Ca3MgC in Pm-3m by optB88-vdW -> electronic DOS in a window of about ±0.4 eV centered on the Fermi energy 0.998 states/eV per atom
CsRbH2Te2 in Pm, 1/1 superlattice by r2SCAN+D3(BJ)-ATM -> reciprocal of the direction-averaged inverse hole effective mass 0.776 mₑ, largest normal-mode wavenumber at the simulation cell's Brillouin-zone center 2071 cm⁻¹
La2FeRuGe2 in P2_1/m, 2/2 superlattice by LDA -> computed energy band gap 0.00 eV
PbSnTeSe in Pm, 1/1 superlattice by HSE06 -> ρ 6.807 g cm⁻³, mean distance to the closest neighbouring atom 2.909 angstrom, cell length a 7.459 angstrom, lattice parameter b 4.331 angstrom, c-axis length 8.389 angstrom, β (conventional cell) 106.5 degrees
Ta2NbMo3 in C2/m by PET-MAD-S 1.6 (machine-learned potential) -> volume 16.8 A^3/atom
tetragonal AgInS2 by PBE0 -> computed energy band gap 2.16 eV [observed: band gap 1.9 eV (chalcopyrite, direct, at unspecified low temperature, electroreflectance)]
AlGa in Amm2, 1/1 superlattice by r²SCAN -> ρ 4.596 g cm⁻³, mean distance to the closest neighbouring atom 2.708 angstrom, cell length a 3.021 angstrom, lattice parameter b 2.810 angstrom, c-axis length 8.234 angstrom, average bond length from Ga to its 8 closest atoms 2.771 angstrom
Mg2ZrTiO6 in R3, 2/2 superlattice by SevenNet-l3i5 (machine-learned potential) -> volume 11.2 A^3/atom
LiLa2AuO2TeS in Pm, 2/2 superlattice by MACE-MPA-0+D3(BJ) (machine-learned potential) -> Voigt–Reuss–Hill shear modulus 30.28 GPa, VRH-averaged elastic modulus E 79.33 GPa, Hill-averaged Poisson ratio 0.310, polycrystalline P-wave velocity 3.872 km s⁻¹, transverse sound velocity vt of the polycrystalline aggregate 2.032 km s⁻¹, Debye temperature from elastic constants 253.3 K
Nb3Zn in Pm-3n by r²SCAN -> volume 17.0 A^3/atom
Mg2TiVIr2Zn2 in P-4m2, 1 + 1 superlattice by SevenNet-0 (machine-learned potential) -> formation energy from the elements -0.35 eV/atom
SnZnTeSe in P3m1 by r2SCAN+rVV10 -> volume 30.4 A^3/atom
PbSeS in P2/m, 1 + 1 superlattice by GW (G₀W₀@HSE06) -> median optical transition energy 4.618 eV
HgGeSe in Pmmn by HSE06 -> computed energy band gap 0.00 eV
SbGaSe2Te in R3m by HSE06+D3 -> ρ 5.591 g cm⁻³, mean distance to the closest neighbouring atom 2.630 angstrom, cell length a 4.004 angstrom, c-axis length 30.61 angstrom, average bond length from Sb to its 6 closest atoms 2.910 angstrom
Hf2OsIn3 in P6_3/mmc by r²SCAN -> volume 19.8 A^3/atom
Cu2InAlS2TeSe in P1, 3/3 superlattice by PET-MAD-S 1.6 (machine-learned potential) -> formation energy from the elements -0.65 eV/atom
MnPtNi6 in P4/mmm, 2 + 2 superlattice by r²SCAN -> magnetization M 1.05 μ_B/atom
Zr2SiGe3 in Amm2 by HSE06 -> electronic DOS in a window of about ±0.4 eV centered on the Fermi energy 0.589 states/eV per atom
TaTiIr10 in Pmmm, 1/1 superlattice by PBEsol -> computed energy band gap 0.00 eV
YNi2Ge2 in P4/nmm by r2SCAN+rVV10 -> volume 15.6 A^3/atom
NbIrNi4 in F-43m by r²SCAN -> cell length a 6.600 angstrom, ρ 12.01 g cm⁻³, mean distance to the closest neighbouring atom 2.461 angstrom, average bond length from Ir to its 16 closest atoms 2.766 angstrom
YGaSi2 in P4/mmm by TM -> computed energy band gap 0.00 eV
LuOBr, sheet, bilayer, 180° twist, Br on top of O by HISS+SOC -> computed energy band gap 5.43 eV